Computed values

A neutral Se-on-Pd antisite (12-fold site) in Pd5SnSe [P4/mmm] (28-atom cell) was studied in r2SCAN, where its average outward displacement of the defect's nearest neighbors equals 0.035 angstrom and its largest host-atom relaxation distance equals 0.119 angstrom.
Within PET-OMat-S (machine-learned potential), RuZr$_6$Se$_2$ [P$\bar{6}$2m, hexagonal] is found to have an atomic volume of 20.0 Å^3/atom.
TaYN$_2$O [Ima2, orthorhombic] was studied in PBEsol, where its bulk modulus equals 225 GPa.
A (1 1 0) slab of Al$_3$Rh$_2$Ti [P4/mmm, tetragonal] (6.2 Å film) was studied in SOGGA, where its work function equals 4.50 eV.
A (0 1 0) slab of BiSn$_3$In [P2$_1$/m, monoclinic] (6.0 Å film) was studied in PBEsol, where its work function equals 3.93 eV.
Within HSE06, PdNiSi [P$\bar{6}$2m, hexagonal] (remark: doubtful) is found to have a Hill-averaged Young's modulus of 127.0 GPa.
A neutral Ni-on-La antisite in La2Ni4AgSi3 [P-4m2] (30-atom cell) was studied in r2SCAN, where its average outward displacement of the defect's nearest neighbors equals -0.070 angstrom and its largest host-atom relaxation distance equals 0.678 angstrom.
A (10$\bar{1}$1) slab of PdCo$_4$ [R$\bar{3}$m, rhombohedral] (6.6 Å film) was studied in HSE06 (remark: doubtful: the cells may be in different spin or electronic states, so their differences needn't come from the stated change), where its work function equals 4.30 eV.